{"compound": "InSb3Se2Te4", "space_group": "No. 6", "method": "PBE+D3(BJ)", "ΔEf [eV per atom]": -0.2}
{"compound": "TaWSSe3", "space_group": "No. 156", "method": "DFT (LDA)", "remark": "doubtful: it includes the strain energy of another functional's geometry", "ΔEf [eV per atom]": -0.8}
{"compound": "V2RuFe", "space_group": "No. 123", "method": "DFT-r2SCAN", "remark": "doubtful: it includes the strain energy of another functional's geometry", "ΔEf [eV per atom]": -0.2}
{"compound": "Te2MoSe9", "space_group": "No. 65", "method": "DFT-PBE", "ΔEf [eV per atom]": 0.4}